DFT results

WF3 (space group R-3c) / hybrid DFT (HSE06) / magnetization M 0.0 μB/atom
Lu4(CN2)3Cl6 (space group P1) / DFT (PBE) / mass density 3.97 g/cm³ / energy relative to the most stable decomposition products 6 meV/atom / cohesive energy (E_coh) 5.64 eV/atom
RbNaMn2P2 (space group P4mm) / r2SCAN+rVV10 / mass density 3.45 g/cm³ / energy relative to the most stable decomposition products 25 meV/atom / cohesive energy (E_coh) 3.32 eV/atom
orthorhombic PdSn, no spin / DFT (r2SCAN) / elastic shear modulus 40 GPa